Within rev-vdW-DF2, an ultrathin sheet of Sb3GaSe4Te2 (Cm) (1 layer thick) (remark: doubtful) is found to have an ionisation energy of 5.1 eV.
the orthorhombic iron tetraboride (010) surface (10.5 Å thin film) was studied in LDA (remark: doubtful: it includes the strain energy of another functional's geometry), where its surface energy σ equals 4.3 J m-2.
Within PBEsol, the P_Ga⁰ defect in indium gallium phosphide InGa2P3 (I-4m2) (30 atoms per supercell) is found to have a computed largest energy gap near the Fermi level of 0.482 eV and a computed occupied-unoccupied gap of 0.335 eV.
the Al5P2As3 (010) surface (Cm) (5.9 Å thin film) was studied in PBEsol, where its surface energy σ equals 0.9 J m-2.
Within PBEsol, the titanium tantalum niobium carbide Ti3Ta2NbC6 (P2/m) is found to have a volume of 10 Å³/atom.
The v_Ga⁰ defect (site 1 of 3) in Al3Ga3NAs5 (Pmm2) (pure-element reservoirs, 24-atom supercell) was studied in LDA (remark: doubtful: it includes the strain energy of another functional's geometry), where its defect formation energy equals 3.6 eV.
Within HSEsol, an ultrathin sheet of Ge4Se3S is found to have an ionisation energy of 4.5 eV.
Within MACE-MPA-0 (machine-learned potential), the lanthanum yttrium niobium oxide LaYNb2O8 (C2) is found to have a heat of formation of -3.3 eV/atom.